Calculations on Sc4Pd2AuZn (R-3m) with DFT-r2SCAN yield a magnitude of the Au quadrupole coupling constant of 17.5 MHz and a highest Au NQR frequency of 8.73 MHz.
Calculations on RbUOsO6 (No. 74) with DFT-r2SCAN yield a magnitude of the Os quadrupole coupling constant of 394 MHz and a highest Os NQR frequency of 197 MHz.
With DFT-r2SCAN, we obtain for Sr3AuGa3Ge2 (No. 189) a magnitude of the Au quadrupole coupling constant of 73.2 MHz and a highest Au NQR frequency of 36.6 MHz.
Calculations on Ba2HgTe2F2 (No. 115) with r2SCAN+rVV10 yield a magnitude of the Hg quadrupole coupling constant of 19.2 MHz and a highest Hg NQR frequency of 9.61 MHz.